Calculated properties

MnPd2Al4 in R-3m was studied in BEEF-vdW, where its calculated bandgap equals 0.0 eV.
PdCuNi$_{10}$ in P$\bar{6}$m2 was studied in MACE-MPA-0 (machine-learned potential), where its single-crystal elastic constant C44 equals 61.98 GPa, its Poisson's ratio (Voigt–Reuss–Hill average) equals 0.321, its polycrystalline P-wave velocity equals 5.629 km s⁻¹, its polycrystalline shear wave velocity equals 2.887 km s⁻¹ and its Debye characteristic temperature from elastic data equals 426.9 K.
Within PET-OMat-S (machine-learned potential), Ag$_3$Na$_3$As$_2$ in R$\bar{3}$m is found to have a volume of 24 Å^3/atom.
Within r2SCAN+D3(BJ), SnPdTi$_6$ in R$\bar{3}$ is found to have a D(E) averaged from about 0.4 eV below to about 0.4 eV above E$_F$ of 1.101 states/eV per atom.